Compound  Space group  Case  Method  Remark  Isotropic ¹⁷O hyperfine coupling a [MHz]  Axial ¹⁷O hyperfine coupling b (A∥ = a + 2b) [MHz]
monoclinic hafnium dioxide  No. 14  Hf-site W paired with Hf-site Sr, charge -1, spin 1/2, about C1 symmetry, nucleus: O with 1 W at 1.91 Å, 1 Hf at 2.07 Å and 1 Sr at 2.46 Å, 1.91 Å from the atom with the most spin  r²SCAN on HSE06 geometries  in a test radical the isotropic part was over 25% off the all-electron value  -4.72  -10.2
α-aluminium oxide  No. 167  Al-site Hf paired with Al-site Hf, charge -1, spin 1/2, about Ci symmetry, nucleus: O with 3 Al at 1.83 to 1.97 Å and 1 Hf at 2.07 Å, 2.07 Å from the atom with the most spin, mean of 2 alike  r²SCAN on HSE06 geometries  in a test radical the isotropic part was over 25% off the all-electron value  -6.12  -3.07